Q: What does CCSD(T)//ωB97X-D3(BJ) give for the vapor-phase conversion of Rh(CH<sub>2</sub>CHCH<sub>2</sub>)(CO)<sub>2</sub> into RhH(CH<sub>2</sub>CHCH<sub>2</sub>)(PH<sub>2</sub>)(CO)<sub>2</sub> via PH<sub>3</sub> oxidative addition (remark: the same calculation in ωB97M-V missed its lab check on transition metals' reaction enthalpies; a species has a lower, rearranged form)?
A: The Δ<sub>r</sub>H(298 K) is 16.7 kJ mol⁻¹.